Simulation summary

compound  space group  system  theory  remark  result
WTiS3Te  P3m1  -  r2SCAN+D3(BJ)  -  density 6.152 g/cm³; mean distance to the nearest neighbour 2.467 Å; lattice constant a 3.387 Å; lattice constant c 12.38 Å; mean distance from the Ti site to its 3 nearest neighbours 2.365 Å
SnMgS2  -  two-dimensional crystal  PBE+rVV10L  doubtful  electron affinity 4.59 eV
KAu3S2  C2/m  -  HSE06@PBE  -  computed band gap 2.04 eV
Ag2Mg3Se4  P-43m, no. 215  -  PBE+D3(BJ)  -  formation energy -0.75 eV per atom
Al3YN4  Pm-3m, no. 221  keeping the ScAl3N4 lattice  HSEsol  -  computed band gap 2.88 eV
Li2F  P-3m1  -  LDA (VWN)  -  density of states within about 0.2 eV of the Fermi level 0.137 states/eV per atom
GaCu2ScO4  P-3m1, no. 164  P = 12 GPa  GW (G0W0 from PBE)  -  computed smallest direct gap 3.331 eV
Ga5Al3As4Sb4  Cm  -1% uniaxial strain along [100]  DFT (LDA)  -  energy relative to the unstrained cell 0.926 meV/atom; uniaxial stress, positive in tension -1.115 GPa